Computed values

GGA-PBEsol run on LaZrNO₂ in I2₁2₁2₁, no. 24 finished: orientationally averaged electronic relative permittivity εr,∞ = 6.668, orientationally averaged refractive index in the long-wavelength limit = 2.582
GGA-PBEsol run on Ca₂AuN in R3̄m, no. 166 (remark: doubtful) finished: orientationally averaged electronic relative permittivity εr,∞ = 13.65, orientationally averaged refractive index in the long-wavelength limit = 3.694
AM05 run on NaLiSnO3 in C2 finished: orientationally averaged electronic relative permittivity εr,∞ = 3.090, orientationally averaged refractive index in the long-wavelength limit = 1.758
r2SCAN+D3(BJ)-ATM run on Al₅C₃N in P6₃mc, no. 186, +1% uniaxial strain along [11-20] finished: orientationally averaged electronic relative permittivity εr,∞ = 6.498, orientationally averaged refractive index in the long-wavelength limit = 2.549
LDA run on indium tantalate (InTaO₄) in Cmmm, no. 65, +4.5% shear strain between [010] and [100] finished: orientationally averaged electronic relative permittivity εr,∞ = 5.095, orientationally averaged refractive index in the long-wavelength limit = 2.257
r2SCAN+D3(BJ) run on RaTiO₃ in Pm3̄m, no. 221 finished: orientationally averaged electronic relative permittivity εr,∞ = 6.213, orientationally averaged refractive index in the long-wavelength limit = 2.493, optical anisotropy Δn (ne − no) = 0.000
AK13 run on NaScO₂ in I4̄2d, no. 122 finished: orientationally averaged electronic relative permittivity εr,∞ = 2.808, orientationally averaged refractive index in the long-wavelength limit = 1.676, optical anisotropy Δn (ne − no) = 0.057
r²SCAN run on Al₃ScO₆ in R3̄, no. 148 finished: orientationally averaged electronic relative permittivity εr,∞ = 3.503, orientationally averaged refractive index in the long-wavelength limit = 1.872, optical anisotropy Δn (ne − no) = -0.021